Computed values

rev-vdW-DF2 run on hydroxylated α-cristobalite SiO2(101) (single silanols, 4.9 OH/nm²), band of the umbrella of CH3 bonded to N (6 modes per cell) at the reacting site after the step Zn-O-H* + Hf(NMe2)4 → Zn-O-Hf(NMe2)3* + HNMe2 (earlier: ZnMe2 binds at O-H and loses Me as CH4, then H2O replaces the grafted group's Me with OH, releasing CH4), 1.6 nm² supercell (remark: not checked against measurements; the product may have lower forms) finished: infrared intensity (per cell, field normal to the surface) = 3.2 km/mol